Calculated properties

With DFT (PBEsol), we obtain for ZrTiN<sub>2</sub>O [#8] (+1.6% uniaxial strain parallel to [100]) a lattice constant a of 13.33 Å, a lattice constant b of 3.159 Å, a lattice constant c of 7.940 Å, a density of 5.590 g/cm³, a mean distance to the nearest neighbour of 2.035 Å and a shortest distance from Zr to its first shell of neighbours of 2.087 Å.
Calculations on Na<sub>2</sub>SO [#157] (ε<sub>biax</sub> = -1% in the (0001) plane) with DFT (PBE) yield a lattice constant a of 7.104 Å, a lattice constant c of 4.865 Å, a density of 2.203 g/cm³, a mean distance to the nearest neighbour of 2.054 Å, a shortest distance from Na to its first shell of neighbours of 2.282 Å and a longest distance from Na to its first shell of neighbours of 2.499 Å.